Computed values

When the Ba-Mg-Au-Zn compound BaMgAu2Zn in I-4m2 is calculated with r2SCAN, the ΔHf is -0.60 eV per atom.